wurtzite-stannite copper zinc silicon selenide was studied in an optimally tuned hybrid with spin-orbit coupling, where its calculated band gap Eg equals 1.88 eV. Measurements on it find a band gap of 2.2 eV (wurtz-stannite, indirect, E parallel to c, extrapolated to 0 K).

Within perturbation theory (r2SCAN), elemental silicon-I (temperature: 600, bands: hse06, carriers: holes, doping: 19) is found to have an AMSET input high-frequency relative permittivity of 11.7.

Within G0W0@r2SCAN, orthorhombic Al4SiC4 (space group Pnma) is found to have a minimum vertical band gap from one-shot GW with spin-orbit coupling of 2.36 eV and a calculated energy difference between the lowest direct and fundamental quasiparticle gaps (G₀W₀ including spin–orbit coupling) of 0.03 eV.

orthorhombic Bi5Nb3O15 (space group Pnc2) was studied in HSE06, where its n-type Fermi surface complexity factor Nv*K* from HSE06 equals 1.7, its me* (HSE06, lightest direction) equals 0.53 m_e, its smallest HSE06-calculated vertical energy difference between the electron band and the next band near the CB edge equals 0.04 eV, its assured Fermi surface complexity factor for electrons from HSE06 equals 1.7, its assured m*_DOS,e (HSE06) equals 1.23 m_e and its minimum vertical separation between the two lowest conduction bands near the CBM (HSE06, up to 5 eV) equals 0.04 eV.

Within derived from AMSET without the carriers' screening of phonons (r2SCAN's bands fitted to HSE06's, with spin-orbit coupling), and from the phonons' Boltzmann equation (r2SCAN+rVV10), cubic ordered Mg0.75Hg0.25Te (space group P-43m) is found to have a p-type zT_max at 900 K with κ_lat extrapolated from 300 K of 0.894.

Within r2SCAN, the (10-11) facet of trigonal CuScS2 (space group P3m1) (remark: may be polar) is found to have an E_surf of 0.55 J m-2.

BaPtGe (space group P213) was studied in the bands' velocities (r2SCAN, with PBEsol's spin-orbit correction), where its plasma energy ħω_p calculated with r2SCAN, including any SOC shift equals 2.30 eV.

Within r2SCAN, cubic PtSnTe (space group P213) is found to have an atomic volume of 23.4 A^3/atom.

Within Meep, on r2SCAN+U with the gap of HSE06, orthorhombic NaV2O4 (space group Pmmn) is found to have a WGP ER (λ = 248 nm) of 7.2 dB and a pass-axis transmittance of the wire grid at 248 nm of 77 %.

tetragonal Cu3InTe4 (space group P-4m2) was studied in r2SCAN, where its elastic shear modulus equals 15 GPa and its elastic modulus equals 41 GPa.

Within r2SCAN+rVV10, Sr14Nb6O29 (space group P1) is found to have a largest longitudinal-mode acousto-optic figure of merit of 4.48 10⁻¹⁵ s³/kg, a max. Brillouin FOM (n⁷p²/ρv) of 166.1 10⁻⁹ m² s/kg and a pressure coefficient of the mean refractive index of 8.13 10⁻³ per GPa.

Ba3Ge2N2 (space group P21/m) was studied in r2SCAN+rVV10, where its ωp,b equals 3.32 eV, its plasma frequency ωp along c equals 0.50 eV and its maximum plasma frequency over all directions equals 3.32 eV.

Within r2SCAN+rVV10, orthorhombic Sc3AuO (space group Imma) is found to have an atomic volume of 16.5 A^3/atom.

Within HSE06, orthorhombic Zn3Sn2O7 (space group Cmc21) is found to have a net magnetic moment μ of 0.00 μB per atom.

Within Boltzmann equation in r2SCAN, orthorhombic CdAlON (space group Pmc21) is found to have a ratio of coherence conductivity κc to total lattice thermal conductivity κL at 300 K (BTE with the r2SCAN functional) of 0.55 %, a ratio of maximum to minimum directional lattice thermal conductivity at 300 K from the Boltzmann transport equation with the r2SCAN functional of 1.69, a minimum principal component of κph(300 K) from the BTE at the r²SCAN level of 15.49 W/(m K), a mean phonon Γ/ω at 300 K (r2SCAN BTE) of 0.93 % and an average κL at 300 K (BTE, r2SCAN) of 20.48 W/(m K).

orthorhombic SmPtGa (space group Pnma) was studied in r2SCAN, where its elastic shear modulus equals 31 GPa and its elastic modulus equals 84 GPa.